| Compound | Case | Functional | Remark | Shift of the valence band maximum on doping, referenced to the host atomic cores [eV] | Spectral weight P_Km(k) of the valence band edge state [%] | Proportion of the VBM wavefunction residing on Pb [%] | Energy of the minority-spin valence band edge relative to the majority-spin edge [eV] |
|---|---|---|---|---|---|---|---|
| AlN (P63mc) with Pb on 2.78% of the Al sites (1.3×10²¹ cm⁻³) | periodic array of neutral dopants, at the undoped r2SCAN lattice, no spin-orbit coupling | TASK on r2SCAN geometries | not checked against measurements | 0.000 | 84 | 1.6 | 0.075 |